{"compound": "TiTa2C3", "space_group": "Immm", "system": "(001)-oriented surface, film 9.4 angstroms in thickness", "method": "PBE", "WF [eV]": 4.12}
{"compound": "W2Ta2CN3", "space_group": "Cmm2", "system": "neutral W on the Ta site, pure-element reservoirs, 32-atom supercell", "method": "LDA", "E_f [eV]": 1.75}
{"compound": "WRb3CsSeO6", "space_group": "P3", "method": "PBE", "computed band-gap energy [eV]": 2.48}
{"compound": "ordered CaGe0.5Sn1.5O3", "space_group": "Cm", "method": "PBEsol", "heat of formation [eV/atom]": -1.78}
{"compound": "Si", "space_group": "C2/m", "experimental value": "Si (Fd-3m): smallest direct gap = 3.4 eV (298 K, at Γ)", "method": "HSE06", "computed direct gap Eg,dir [eV]": 1.135}
{"compound": "Y2SSe2", "space_group": "P-6m2", "system": "-1% biaxial strain in the (0001) plane, indexed on the ordered cell", "method": "PBE", "computed maximum gap around the Fermi energy [eV]": 0.725, "computed energy gap between occupied and unoccupied states [eV]": 0.725}
{"compound": "InGa2P2As", "space_group": "Imm2", "system": "(100) surface, 6.1 Å film", "method": "PBE", "ionisation energy [eV]": 5.15}
{"compound": "ordered Ba0.5Sr0.5F2", "space_group": "R-3m", "system": "(11-20)-oriented surface, film 6.4 angstroms in thickness", "method": "PBE", "mean distance to the closest neighbouring atom [Å]": 2.514, "geometric slab thickness excluding atomic radii [Å]": 4.309, "minimum interatomic distance [Å]": 2.428}